{"compound": "SnSiO4", "space_group": "Cmmm", "system": "+5.4% shear strain between [100] and [001]", "method": "DFT-PBE", "energy relative to the unstrained structure [meV per atom]": 18.26, "shear stress τ [GPa]": 10.60}
{"compound": "ordered CdSe0.5Te0.5", "space_group": "R3m", "system": "+1.5% biaxial strain in the (0001) plane", "method": "PET-OMat-S (machine-learned potential)", "lowest Γ-point phonon frequency excluding acoustic modes (imaginary reported as negative) [cm^-1]": 31.76}
{"compound": "Pb3CdSeTe3", "space_group": "Pmmm", "system": "-1.2% uniaxial strain along [010]", "method": "DFT-PBEsol", "volume per atom [Å^3/atom]": 30.2}
{"compound": "BeZnO2", "space_group": "P3m1", "system": "-1.5% biaxial strain in the (0001) plane", "method": "DFT-PBE", "remark": "without LO-TO splitting", "maximum zone-center phonon frequency (no LO-TO splitting) [cm^-1]": 826}